Computed values

amorphous InGaZnO4, O atom (bonded to 1 In, 1 Ga and 1 Zn; to 1 In and 2 Ga without the defect; 3.98 Å from the defect) at an O vacancy (charge +2; the missing O was bonded to 1 Ga and 2 Zn; nearest metals Zn at 2.2 Å, Ga at 2.5 Å, Zn at 2.8 Å, Ga at 3.1 Å and Ga at 3.5 Å) by HSE06 on r²SCAN geometries (remark: such values missed their lab check; a learned potential made the glass) => ¹⁷O QCC (C_Q) 5.28 MHz
amorphous oxide with a metal composition of In:Ga:Zn = 1:2:1, O atom (bonded to 2 In and 1 Ga at 1.89 to 2.17 Å), defect-free, quenched sample 2 by LAK on r²SCAN geometries (remark: such values missed their lab check; a learned potential made the glass) => ¹⁷O QCC (C_Q) 3.68 MHz
amorphous oxide with a metal composition of In:Ga:Zn = 5:1:3, O atom (bonded to 3 In and 1 Zn; 3.02 Å from the defect) at interstitial H (charge -1; as a hydroxyl; nearest metals Zn at 2.4 Å, In at 2.6 Å, In at 2.7 Å, In at 2.7 Å and In at 2.8 Å) by HSE06 on r²SCAN geometries (remark: such values missed their lab check; a learned potential made the glass; it may ionize in a larger cell; metals trap two of the electrons, and in HSE06 such forms are almost never as stable as charge +1) => ¹⁷O QCC (C_Q) 1.62 MHz
amorphous oxide with a metal composition of In:Ga:Zn = 2:1:1, O atom (bonded to 3 In and 1 Zn; 3.62 Å from the defect) at an O vacancy holding one H (charge +1; as H on metal; the missing O was bonded to 1 In, 1 Ga and 1 Zn; nearest metals Ga at 1.7 Å, Zn at 2.1 Å, In at 2.1 Å, In at 3.6 Å and In at 3.8 Å) by LAK on r²SCAN geometries (remark: such values missed their lab check; a learned potential made the glass) => ¹⁷O QCC (C_Q) 2.92 MHz
amorphous oxide with a metal composition of In:Ga:Zn = 1:1:2, O atom (bonded to 3 In and 1 Zn; 2.93 Å from the defect) at interstitial H (charge -1; as H on metal; nearest metals Zn at 1.7 Å, Zn at 1.9 Å, In at 2.2 Å, Zn at 2.7 Å and Ga at 3.5 Å) by LAK on r²SCAN geometries (remark: such values missed their lab check; a learned potential made the glass; usually not the lowest form at this charge) => ¹⁷O QCC (C_Q) 3.29 MHz
amorphous In-Zn-O with In:Zn = 1:3, O atom (bonded to 2 In and 2 Zn; 2.64 Å from the defect) at an O vacancy (charge +2; the missing O was bonded to 1 In and 4 Zn; nearest metals Zn at 2.0 Å, Zn at 2.0 Å, In at 2.3 Å, Zn at 2.8 Å and Zn at 2.9 Å) by LAK on r²SCAN geometries (remark: such values missed their lab check; a learned potential made the glass; the sign means little, as η is near 1) => ¹⁷O QCC (C_Q) 2.70 MHz
amorphous oxide with a metal composition of In:Ga:Zn = 4:2:3, O atom (bonded to 3 In and 1 Zn; 3.10 Å from the defect) at interstitial H (charge -1; as H on metal; nearest metals In at 1.9 Å, In at 1.9 Å, Zn at 3.5 Å, Zn at 3.5 Å and In at 3.6 Å) by LAK on r²SCAN geometries (remark: such values missed their lab check; a learned potential made the glass; usually not the lowest form at this charge; includes a lasting rearrangement of the glass) => ¹⁷O QCC (C_Q) -1.67 MHz
amorphous oxide with a metal composition of In:Ga:Zn = 2:2:1, O atom (bonded to 1 In, 1 Ga and 1 Zn at 1.84 to 2.11 Å), defect-free, quenched sample 8 by DFT (r2SCAN) (remark: such values missed their lab check; a learned potential made the glass) => ¹⁷O QCC (C_Q) 4.71 MHz, quadrupolar asymmetry 0.38
amorphous In-Ga-O with In:Ga = 3:1, O atom (bonded to 4 In; 2.83 Å from the defect) at an O vacancy (charge 0; the missing O was bonded to 3 In and 1 Ga; nearest metals Ga at 1.6 Å, In at 1.9 Å, In at 2.4 Å, In at 2.5 Å and In at 3.7 Å) by LAK on r²SCAN geometries (remark: such values missed their lab check; a learned potential made the glass) => ¹⁷O QCC (C_Q) -2.91 MHz